[DFT-r2SCAN] YIrCoSi2 in I-4m2: mass density = 8.488 g/cm^3, mean distance to the closest neighbouring atom = 2.480 angstrom, lattice parameter a = 3.956 angstrom, cell parameter along the c axis = 9.904 angstrom, mean distance d_avg of the 16 nearest atoms from the Y site = 3.113 angstrom
[DFT-r2SCAN] Ni4N in Pm-3m, +2.4% isotropic strain within the (001) plane: mass density = 7.949 g/cm^3, mean distance to the closest neighbouring atom = 2.008 angstrom, minimum first-shell coordination distance d_min of Ni = 1.819 angstrom, longest Ni bond length in the first coordination shell = 2.673 angstrom, (001) out-of-plane strain = -1.437 %
[DFT-HSE06] rock-salt ZnO in Fm-3m, +1% uniaxial strain along [001]: mass density = 6.903 g/cm^3, mean distance to the closest neighbouring atom = 2.129 angstrom, minimum first-shell coordination distance d_min of Zn = 2.129 angstrom, longest Zn bond length in the first coordination shell = 2.159 angstrom, average transverse strain = -0.363 % [measured: unstrained ZnO (rock salt, Fm-3m): density = 6.91 g/cm³]
[DFT-PBEsol] Mo2IrCuAl2 in F222: mass density = 9.461 g/cm^3, mean distance to the closest neighbouring atom = 2.468 angstrom, lattice parameter a = 4.904 angstrom, cell parameter along the b axis = 7.795 angstrom, cell parameter along the c axis = 9.213 angstrom, mean first-shell distance at the Mo site = 2.450 angstrom